Simulation summary

When a Ga atom (bonded to 4 O; 3.38 Å from the defect) at an O vacancy holding two H (charge 0; as two H on metals; the missing O was bonded to 2 In, 1 Ga and 1 Zn; nearest metals In at 1.8 Å, Ga at 2.1 Å, Zn at 2.4 Å, In at 2.4 Å and In at 3.4 Å) in amorphous In-Ga-Zn oxide (In:Ga:Zn = 2:3:1) is calculated with LAK on r2SCAN geometries (remark: such values missed their lab check; a learned potential made the glass), the ⁷¹Ga quadrupolar coupling constant C_Q is 12.9 MHz.
When a Ga atom (bonded to 5 O; to 4 O without the defect; 3.61 Å from the defect) at interstitial H (charge -1; as H on metal; nearest metals In at 1.7 Å, In at 2.0 Å, Ga at 3.2 Å, Ga at 3.5 Å and In at 3.5 Å) in a-InGaO (In:Ga = 1:1) is calculated with LAK on r2SCAN geometries (remark: such values missed their lab check; a learned potential made the glass; usually not the lowest form at this charge; includes a lasting rearrangement of the glass), the ⁷¹Ga quadrupolar coupling constant C_Q is -17.7 MHz.
When a Ga atom (bonded to 4 O at 1.79 to 1.90 Å) in amorphous InGaZnO4 (no defects, quench #3) is calculated with r2SCAN with semicore states (remark: such values missed their lab check; a learned potential made the glass), the ⁷¹Ga quadrupolar coupling constant C_Q is -15.7 MHz.
We ran DFT (r2SCAN) on a Ga atom (bonded to 4 O; 3.50 Å from the defect) at an O vacancy holding one H (charge +1; as H on metal; the missing O was bonded to 3 Ga; nearest metals Ga at 1.7 Å, Ga at 2.0 Å, Ga at 2.2 Å, Ga at 3.5 Å and Ga at 3.5 Å) in amorphous In-Ga-Zn oxide (In:Ga:Zn = 1:3:2) (remark: such values missed their lab check; a learned potential made the glass; the sign means little, as η is near 1) and found that its ⁷¹Ga quadrupolar coupling constant C_Q is 18.8 MHz and its asymmetry parameter η of the electric field gradient tensor is 0.93.
We ran DFT (r2SCAN) on a Ga atom (bonded to 4 O at 1.83 to 1.88 Å) in amorphous In-Ga-Zn-O (In:Ga:Zn = 2:1:1) (no defects, quench #3) (remark: such values missed their lab check; a learned potential made the glass) and found that its ⁷¹Ga quadrupolar coupling constant C_Q is -13.7 MHz and its asymmetry parameter η of the electric field gradient tensor is 0.67.
We ran HSE06 on r2SCAN geometries on a Ga atom (with a share of the trapped electrons; neighbours O at 1.87, 1.92 and 1.92 Å; nearest metal Zn at 2.56 Å; 1.68 Å from the defect) at an O vacancy (charge 0; the missing O was bonded to 1 In, 1 Ga and 2 Zn; nearest metals Ga at 1.7 Å, Zn at 1.7 Å, Zn at 1.9 Å, In at 2.8 Å and Ga at 3.5 Å) in amorphous In-Ga-Zn-O (In:Ga:Zn = 1:3:6) (remark: such values missed their lab check; a learned potential made the glass; the sign means little, as η is near 1) and found that its ⁷¹Ga quadrupolar coupling constant C_Q is 19.0 MHz and its asymmetry parameter η of the electric field gradient tensor is 1.
When a Ga atom (with a share of the trapped electrons; neighbours O at 1.86, 1.90, 1.91 and 1.99 Å; nearest metal In at 2.65 Å; 2.7 Å from the defect) at interstitial H (charge -1; as a hydroxyl; nearest metals Zn at 2.3 Å, In at 2.5 Å, Zn at 2.5 Å, In at 2.6 Å and Ga at 2.7 Å) in amorphous In-Ga-Zn-O (In:Ga:Zn = 2:1:2) is calculated with HSE06 on r2SCAN geometries (remark: such values missed their lab check; a learned potential made the glass; it may ionize in a larger cell; metals trap two of the electrons, and in HSE06 such forms are almost never as stable as charge +1; includes a lasting rearrangement of the glass), the ⁷¹Ga quadrupolar coupling constant C_Q is -9.2 MHz and the asymmetry parameter η of the electric field gradient tensor is 0.84.
When a Ga atom (bonded to 5 O at 1.84 to 2.13 Å) in a-InGaO (In:Ga = 3:1) (no defects, quench #2) is calculated with HSE06 on r2SCAN geometries (remark: such values missed their lab check; a learned potential made the glass), the ⁷¹Ga quadrupolar coupling constant C_Q is -15.1 MHz.
We ran HSE06 on r2SCAN geometries on a Ga atom (bonded to 5 O at 1.87 to 2.11 Å) in amorphous Ga-Zn oxide (Ga:Zn = 5:1) (defect-free, quenched sample 2) (remark: such values missed their lab check; a learned potential made the glass) and found that its ⁷¹Ga quadrupolar coupling constant C_Q is 11.8 MHz.
When a Ga atom (bonded to 4 O; 3.99 Å from the defect) at interstitial H (charge -1; as a hydroxyl; nearest metals Zn at 2.4 Å, Zn at 2.5 Å, In at 2.6 Å, In at 2.6 Å and In at 2.7 Å) in amorphous In-Ga-Zn-O (In:Ga:Zn = 2:1:3) is calculated with DFT (r2SCAN) (remark: such values missed their lab check; a learned potential made the glass; metals trap two of the electrons, and in HSE06 such forms are almost never as stable as charge +1; includes a lasting rearrangement of the glass), the ⁷¹Ga quadrupolar coupling constant C_Q is -13.9 MHz and the asymmetry parameter η of the electric field gradient tensor is 0.56.
When a Ga atom (bonded to 4 O; 3.02 Å from the defect) at interstitial H (charge -1; as H on metal; nearest metals Ga at 1.8 Å, In at 1.8 Å, In at 2.9 Å, Ga at 3.0 Å and Ga at 3.3 Å) in amorphous In-Ga oxide (In:Ga = 2:1) is calculated with LAK on r2SCAN geometries (remark: such values missed their lab check; a learned potential made the glass; usually not the lowest form at this charge), the ⁷¹Ga quadrupolar coupling constant C_Q is -10.8 MHz.
We ran DFT (r2SCAN) on a Ga atom (bonded to 5 O; to 4 O without the defect; 2.52 Å from the defect) at interstitial H (charge -1; as a hydroxyl; nearest metals Ga at 2.5 Å, Ga at 2.5 Å, Zn at 2.6 Å, Zn at 2.7 Å and Ga at 3.1 Å) in a-GaZnO (Ga:Zn = 2:1) (remark: such values missed their lab check; a learned potential made the glass; metals trap two of the electrons, and in HSE06 such forms are almost never as stable as charge +1; includes a lasting rearrangement of the glass) and found that its ⁷¹Ga quadrupolar coupling constant C_Q is 24.0 MHz and its asymmetry parameter η of the electric field gradient tensor is 0.44.
When a Ga atom (bonded to 4 O at 1.79 to 1.91 Å) in amorphous In-Ga-Zn-O (In:Ga:Zn = 1:1:4) (no defects, quench #4) is calculated with HSE06 on r2SCAN geometries (remark: such values missed their lab check; a learned potential made the glass), the ⁷¹Ga quadrupolar coupling constant C_Q is 19.6 MHz.
When a Ga atom (bonded to 4 O at 1.82 to 1.87 Å) (the higher in coupling of 2 such) in amorphous In-Ga-Zn-O (In:Ga:Zn = 1:2:1) (no defects, quench #3) is calculated with LAK on r2SCAN geometries (remark: such values missed their lab check; a learned potential made the glass), the ⁷¹Ga quadrupolar coupling constant C_Q is 7.1 MHz.
We ran HSE06 on r2SCAN geometries on a Ga atom (bonded to 6 O; 3.60 Å from the defect) at interstitial H (charge -1; as H on metal; nearest metals Ga at 1.7 Å, In at 2.0 Å, Ga at 3.1 Å, Ga at 3.2 Å and Ga at 3.2 Å) in a-InGaO (In:Ga = 1:5) (remark: such values missed their lab check; a learned potential made the glass; usually not the lowest form at this charge; includes a lasting rearrangement of the glass) and found that its ⁷¹Ga quadrupolar coupling constant C_Q is 11.6 MHz.
We ran DFT (r2SCAN) on a Ga atom (bonded to 4 O; 3.83 Å from the defect) at an O vacancy (charge +2; the missing O was bonded to 3 In; nearest metals In at 2.6 Å, In at 2.6 Å, In at 2.7 Å, In at 3.1 Å and In at 3.5 Å) in amorphous In-Ga-Zn-O (In:Ga:Zn = 3:1:1) (remark: such values missed their lab check; a learned potential made the glass; the sign means little, as η is near 1) and found that its ⁷¹Ga quadrupolar coupling constant C_Q is -15.7 MHz and its asymmetry parameter η of the electric field gradient tensor is 0.98.
We ran DFT (r2SCAN) on a Ga atom (bonded to 4 O at 1.83 to 1.91 Å) in amorphous In-Ga-Zn-O (In:Ga:Zn = 5:1:6) (no defects, quench #1) (remark: such values missed their lab check; a learned potential made the glass) and found that its ⁷¹Ga quadrupolar coupling constant C_Q is 18.3 MHz and its asymmetry parameter η of the electric field gradient tensor is 0.78.
We ran LAK on r2SCAN geometries on a Ga atom (bonded to 6 O; to 5 O without the defect; 3.99 Å from the defect) at interstitial H (charge -1; as H on metal; nearest metals In at 1.8 Å, Ga at 1.9 Å, Zn at 3.3 Å, In at 3.4 Å and In at 3.4 Å) in amorphous In-Ga-Zn-O (In:Ga:Zn = 2:2:1) (remark: such values missed their lab check; a learned potential made the glass; usually not the lowest form at this charge; includes a lasting rearrangement of the glass) and found that its ⁷¹Ga quadrupolar coupling constant C_Q is 9.9 MHz.
We ran LAK on r2SCAN geometries on a Ga atom (bonded to 4 O at 1.82 to 1.88 Å) (the lower in coupling of 2 such) in amorphous In-Ga-Zn-O (In:Ga:Zn = 3:1:2) (no defects, quench #2) (remark: such values missed their lab check; a learned potential made the glass) and found that its ⁷¹Ga quadrupolar coupling constant C_Q is 11.2 MHz.
When a Ga atom (bonded to 4 O; 3.96 Å from the defect) at interstitial H (charge +1; as a hydroxyl; nearest metals Ga at 2.4 Å, Ga at 2.4 Å, Ga at 2.9 Å, Ga at 3.1 Å and Ga at 3.7 Å) in amorphous Ga-Zn oxide (Ga:Zn = 1:1) is calculated with HSE06 on r2SCAN geometries (remark: such values missed their lab check; a learned potential made the glass), the ⁷¹Ga quadrupolar coupling constant C_Q is 14.0 MHz.
We ran HSE06 on r2SCAN geometries on a Ga atom (bonded to 4 O at 1.82 to 1.94 Å) in amorphous In-Ga-Zn oxide (In:Ga:Zn = 1:4:1) (defect-free, quenched sample 2) (remark: such values missed their lab check; a learned potential made the glass) and found that its ⁷¹Ga quadrupolar coupling constant C_Q is 25.1 MHz.
We ran LAK on r2SCAN geometries on a Ga atom (bonded to 5 O; 2.67 Å from the defect) at an O vacancy (charge +2; the missing O was bonded to 3 Ga; nearest metals Ga at 2.2 Å, Ga at 2.4 Å, Ga at 2.7 Å, Ga at 3.4 Å and Ga at 3.5 Å) in amorphous Ga2O3 (remark: such values missed their lab check; a learned potential made the glass) and found that its ⁷¹Ga quadrupolar coupling constant C_Q is 19.2 MHz.
When a Ga atom (bonded to 6 O at 1.90 to 2.11 Å) in amorphous In-Ga-Zn-O (In:Ga:Zn = 4:1:1) (no defects, quench #3) is calculated with LAK on r2SCAN geometries (remark: such values missed their lab check; a learned potential made the glass), the ⁷¹Ga quadrupolar coupling constant C_Q is -7.8 MHz.
When a Ga atom (bonded to 5 O at 1.89 to 2.04 Å) in amorphous In-Ga-Zn-O (In:Ga:Zn = 10:1:1) (no defects, quench #3) is calculated with DFT (r2SCAN) (remark: such values missed their lab check; a learned potential made the glass), the ⁷¹Ga quadrupolar coupling constant C_Q is -9.1 MHz and the asymmetry parameter η of the electric field gradient tensor is 0.31.
When a Ga atom (bonded to 4 O and 1 H; to 5 O without the defect; 1.80 Å from the defect) at an O vacancy holding one H (charge -1; as H on metal; the missing O was bonded to 4 Ga; nearest metals Ga at 1.7 Å, Ga at 2.0 Å, Ga at 2.2 Å, Ga at 2.2 Å and Ga at 3.3 Å) in a-InGaO (In:Ga = 1:2) is calculated with LAK on r2SCAN geometries (remark: such values missed their lab check; a learned potential made the glass; it may ionize in a larger cell; metals trap two of the electrons, and in HSE06 such forms are almost never as stable as charge +1), the ⁷¹Ga quadrupolar coupling constant C_Q is 14.9 MHz.